First-principles data

the dissociation of adsorbed CH₃CH(CH₃)OH into adsorbed CH₃C(CH₃)OH and H on Ru(0001) with 1.9 preadsorbed Cp ligands per nm² (supercell area of 1.59 nm²) was studied in rev-vdW-DF2 (remark: this method missed its lab check on clean surfaces' barriers), where its forward barrier Ea,fwd, referenced to the adsorbed reactant equals 0.96 eV.
Within optB88-vdW//rev-vdW-DF2, the reaction MoOF4* → MoOF3* + F* on Mo(110) precovered with 10.7 O per nm² (1.12 nm² cell) (remark: the same calculation in rev-vdW-DF2 missed its lab check on clean surfaces' barriers; the layer rearranges into a higher form than its reference, and a lower one may exist; an adsorbed state may be short-lived; the layer has a lower arrangement that the search missed) is found to have a forward barrier Ea,fwd, referenced to the adsorbed reactant of 0.35 eV.